| Crystal | Symmetry | System | Method | Remark | Result |
|---|---|---|---|---|---|
| SnZnSeTe | Cm | Sb substituting for Se, 1 in 9 | r2SCAN+rVV10 | - | substitution energy 1.6 eV |
| CsSrN9 | C2/c | neutral Sr vacancy, 44-atom cell, from the pure elements | r2SCAN+D3(BJ) | doubtful: it includes the strain energy of another functional's geometry | defect formation energy 9.2 eV |
| triclinic Ga6NP3As2 | No. 1 | neutral N-on-P antisite defect (NP) (site 2 of 3), 24-site supercell | HSE06 | - | theoretical gap between filled and empty levels 0.103 eV |
| rhombohedral MgCr3VS8 | No. 160 | substitutional Ti impurity at the Cr site (Ti_Cr), 1-in-6 replacement | TM | doubtful: it includes the strain energy of another functional's geometry | substitution energy -2.0 eV |
| monoclinic La2Pt2Ga3Ge3 | No. 5 | - | MS0 | doubtful: it includes the strain energy of another functional's geometry | energy of mixing from LaPtGa3 and LaPtGe3 in the I4mm structure -30.81 meV/atom |
| orthorhombic ordered PbS0.8Te0.2 | No. 71 | (100)-oriented surface, 8.5 Å thick film | HSE06 | - | electron affinity 3.3 eV |
| cubic strontium iron niobate | No. 225 | substitutional Ni impurity at the Fe site (NiFe), 1-in-4 replacement | r²SCAN | not the ground state | substitution energy 1.7 eV |
| monoclinic nickel monoboride | No. 15 | substitutional Ga impurity at the B site (GaB), 1-in-16 replacement | PBEsol | - | substitution energy 1.9 eV |
| monoclinic Co3CuNi4 | No. 10 | - | EAM (force field) | - | volume 11 Å³ per atom |
| Ti3Rh2In3 | P-62m | Nb substituting for Ti, 1 in 9 | PBEsol | - | substitution energy 0.8 eV |
| Ba5Sr4Ca4 | P-1 | Mg substituting for Sr, 1 in 8 | PBEsol | - | density of states within about 0.4 eV of the Fermi level 1.377 states/eV per atom |
| monoclinic VPt2S4Te2 | No. 12 | sheet, 1 monolayer | MS0 | doubtful: the cells may differ in a second way, such as a distortion that only some of them made, so their differences needn't come from the stated change | work function 5.2 eV |